First-principles data

Formula; Symmetry; Case; Method; Remark; Result
alpha-alumina; -; pair made of a N atom occupying an O lattice site and a Mg atom occupying an Al lattice site, charge -1, spin 1/2, about C1 symmetry, nucleus: O with 4 Al at 1.85 to 1.98 Å, 2.63 Å from the atom with the most spin; hybrid DFT (HSE06); -; "isotropic hyperfine interaction with the oxygen-17 nucleus -9.69 MHz; electron–nuclear dipolar coupling constant T for ¹⁷O (A∥ = A_iso + 2T) -5.52 MHz; oxygen-17 quadrupole coupling constant (QCC) 2.44 MHz; η_Q 0.49; integrated spin magnetization in the atom's Voronoi volume 0.030 electrons; PAW-sphere s spin population of the atom 0.001 electrons"
monoclinic zirconia; -; Ag atom occupying a Zr lattice site, total magnetization (μB): 0 for q = +1, 1 for q = 0; hybrid DFT (HSE06); "the same atoms are lower as another defect; the spin is unsure; one charge is never the lowest (negative U); one vibration describes it poorly; from an extrapolated curve; such values missed their lab check"; Huang–Rhys factor for lattice relaxation after the charge-state change 0 → +1, evaluated in charge state +1 50
m-hafnium oxide; -; pair made of the H interstitial and a W atom occupying a Hf lattice site, spin magnetic moments of 2 and 1 μB in charge states -1 and -2, respectively, metastable in charge state -1; r2SCAN + one-dimensional multiphonon theory with HSE06 coupling; such values missed their lab check badly, and real capture can be far faster; σ_n (direct multiphonon, 300 K, q = -1) 2.7e-20 cm²
elementary step SiHCH3* → CH3* + SiH* on Ti5Si3(0001) with mixed Si/Ti termination; -; -; RPBE//rev-vdW-DF2; "not checked against measurements; the program warned about an electronic state"; energy of reaction with all species adsorbed separately -0.26 eV
protolytic elimination of HF from RuOF4 + HI to form RuOF3I in the gas phase; -; -; transition-state theory with Eckart tunneling on ωB97M-V//ωB97X-D3(BJ); "this method missed its lab check on rates; part of the path wasn't followed, so the barrier may be higher"; "log10 of the bimolecular rate constant in cm³/(molecule·s) at 100 °C (high-pressure limit) -20.3; log10 of the bimolecular rate constant in cm³/(molecule·s) at 200 °C (high-pressure limit) -18.7; log10 of the bimolecular rate constant in cm³/(molecule·s) at 300 °C (high-pressure limit) -17.7; log10 of the bimolecular rate constant in cm³/(molecule·s) at 400 °C (high-pressure limit) -16.9"
AlN (wurtzite), In content 16.7% and Gd content 16.7% of cation sites; -; zero stress, one Al32In8Gd8N48 SQS supercell, best unconstrained minimum-energy path found for switching 48 f.u.; r2SCAN+rVV10; 4f levels left out; "volume per cation site at the transition state 25.25 Å³; c/a ratio at the saddle point 1.623; computed bandgap energy (at the transition state) 2.4 eV"
aqueous cleavage of the B-O bond of [BF3-OSiH3]⁻ (a cluster model of borosilicate glass) by water (helped by H3PO4); -; dissociative alternative pathway (not the lowest found), 3 added explicit waters, etchant concentration 1 M; ωB97M-V/SMD//B3LYP-D4; "this method missed its lab check; rough, as a constrained structure stands in for a saddle"; Gibbs free energy barrier at 25 °C (largest rise from the reactants or any preceding minimum) 133.7 kJ/mol
rutile SnO2; P42/mnm; Zn on Sn's site, charge +1, spin 3/2, about Cs symmetry, nucleus: Sn with 6 O at 2.00 to 2.16 Å, 2.16 Å from the atom with the most spin, mean of 2 alike; PBEsol on HSE06 geometries; "a lower, rearranged state exists; not a gapped ground state in this method; the isotropic part lacks core polarization"; "isotropic component of the tin-119 hyperfine tensor 71.0 MHz; anisotropic ¹¹⁹Sn hyperfine coupling constant b (A∥ = a + 2b) 1.70 MHz"